DFT results

compound, space group, case, method, remark, substitution energy [eV]
SnTa4C2As, P-6m2, "Hf-on-Ta substitution (site 1 of 2), 1 in 16", HSE06 hybrid DFT, -, -0.79
Nb3B2, P4/mbm, "In-on-Nb substitution (6-fold site), 1 in 18", r2SCAN meta-GGA, -, 4.12
Ga4TeS3, Cm, "Se-on-S substitution (site 1 of 3), 1 in 12", rVV10, -, 0.29
Hf5Si3, P-31m, "Sr-on-Hf substitution (15-fold site), 1 in 30", DFT (PBEsol), -, 2.43
chalcopyrite ZnGeAs2, I-42d, "Nb substituting for Ge, 1 in 10", DFT (PBEsol), -, 1.18
Cu2NiMo, P4mm, "Zn-on-Ni substitution, 1 in 8", PET-OMat-S (machine-learned potential), -, 0.08
Bi10Se3, R-3m, "Cl-on-Se substitution (3-fold site), 1 in 12", HSE06+D3(BJ), "doubtful: the k-mesh, or the interpolation on it, may be too coarse", 0.05
CrMo3WC5, Amm2, "Co-on-Cr substitution, 1 in 5", vdW-DF-C09, doubtful: it includes the strain energy of another functional's geometry, 1.61